Relaxed structures from a DFT study of Ru substituting for Al at the (112)[1-10] symmetric tilt grain boundary in θ-CuAl2

They can include metastable forms and reference structures, such as a clean host or a free molecule. Learned potentials proposed many of the starting structures, and made any amorphous part.

A slab (Al91Cu46Ru), relaxed in r2SCAN with the first 26 atoms held:
138
Lattice="8.4873 4.8752 0 0 9.7504 0 0 0 36.73" pbc="T T F"
Al 4.653 9.861 16.33
Cu 5.326 12.283 16.344
Cu 1.134 2.365 16.442
Cu 1.128 7.278 16.404
Cu 5.34 7.372 16.353
Al 7.498 8.501 16.944
Al 7.402 13.268 17.236
Al 3.289 3.054 17.622
Al 3.202 7.982 17.62
Al 0.022 5.878 18.091
Al 8.321 5.877 18.073
Cu 2.542 5.522 18.235
Cu 2.274 10.495 18.33
Al 5.314 6.227 18.544
Cu 5.461 8.673 18.502
Al 5.428 11.358 18.605
Al 1.071 3.484 19.176
Al 1.094 8.432 19.334
Cu 7.394 7.242 19.864
Cu 7.496 12.094 19.878
Cu 3.29 2.313 19.969
Cu 3.291 7.186 19.957
Al 6.75 4.679 20.083
Al 3.899 9.619 20.14
Al 6.899 9.654 20.135
Al 3.986 4.658 20.159
Ru 7.525 13.646 6.596
Al 3.162 8.304 6.694
Al 3.153 3.482 7.014
Al 7.503 6.313 7.136
Al 5.365 4.906 7.28
Cu 3.217 5.993 7.288
Al 7.337 11.214 7.399
Al 1.194 9.813 7.544
Al 1.081 4.933 7.651
Cu 1.132 7.365 7.808
Cu 5.249 7.396 7.787
Cu 1.099 2.5 7.899
Al 4.743 9.945 7.92
Cu 5.246 12.309 7.888
Al 7.349 8.619 8.513
Al 7.417 13.582 8.902
Al 3.194 2.379 9.444
Al 3.194 7.37 9.415
Al 0.315 1.316 9.993
Cu 1.049 3.768 9.978
Cu 5.248 3.773 10.047
Al 0.315 6.232 10.017
Al 6.016 6.192 9.956
Cu 1.117 8.638 10.001
Cu 5.326 8.621 10.011
Al 6.077 11.121 10.064
Al 3.172 5.014 10.685
Al 3.215 9.85 10.707
Al 7.428 8.553 11.392
Al 7.433 13.445 11.536
Al 1.801 2.502 12.08
Cu 1.06 4.938 12.081
Cu 5.305 4.963 12.134
Al 1.851 7.381 12.094
Al 4.568 7.396 12.101
Cu 1.076 9.817 12.105
Cu 5.324 9.835 12.132
Al 4.528 12.275 12.134
Al 7.438 6.226 12.742
Al 7.437 11.074 12.749
Al 3.185 4.885 13.519
Al 3.197 9.738 13.518
Al 0.254 3.64 14.142
Cu 1.069 1.268 14.182
Al 6.093 3.702 14.214
Cu 1.057 6.135 14.169
Cu 5.316 6.173 14.216
Al 0.274 8.523 14.165
Al 6.083 8.585 14.222
Cu 5.314 11.03 14.232
Al 3.187 2.526 14.85
Al 3.187 7.406 14.857
Al 7.443 5.956 15.534
Al 7.451 10.949 15.558
Al 1.776 4.772 16.07
Al 1.813 9.678 16.086
Al 4.597 4.948 16.248
Al 1.135 1.103 20.706
Al 1.183 5.894 20.691
Al 5.377 7.285 21.387
Al 5.402 12.141 21.383
Al 2.468 3.546 22.134
Cu 3.275 6.016 22.126
Cu 7.504 6.034 22.065
Al 2.477 8.415 22.127
Al 8.303 8.426 22.084
Cu 3.268 10.909 22.148
Cu 7.546 10.941 22.088
Al 8.304 13.334 22.084
Al 5.395 9.609 22.724
Al 5.401 4.737 22.785
Al 1.131 1.228 23.54
Al 1.162 6.113 23.541
Cu 7.53 9.72 24.128
Al 4.033 2.4 24.231
Cu 3.282 4.82 24.206
Cu 7.52 4.826 24.18
Al 4.008 7.269 24.223
Al 6.728 7.265 24.151
Cu 3.232 9.695 24.195
Al 6.767 12.15 24.194
Al 1.173 3.591 24.869
Al 1.127 8.442 24.904
Al 5.357 9.777 25.462
Al 5.403 4.905 25.623
Cu 7.534 8.472 26.168
Al 8.359 10.981 26.239
Cu 3.277 3.643 26.333
Al 2.565 6.083 26.319
Al 8.239 6.104 26.262
Cu 3.233 8.511 26.307
Al 2.482 10.989 26.27
Cu 7.494 13.383 26.319
Al 5.374 7.287 26.91
Al 5.353 12.129 26.928
Al 1.057 3.707 27.701
Al 1.131 8.437 27.77
Al 6.482 9.811 27.821
Cu 3.317 2.374 28.511
Cu 3.309 7.252 28.528
Cu 7.424 7.407 28.527
Al 3.54 9.69 28.504
Cu 7.387 12.062 28.494
Al 3.337 4.801 28.632
Al 7.344 4.824 28.551
Al 1.133 1.252 28.745
Al 1.059 6.087 29.016
Cu 5.362 3.699 29.321
Al 5.364 6.216 29.542
Cu 5.404 8.601 29.631
Al 5.353 11.113 29.87
Al 7.627 9.582 30.199
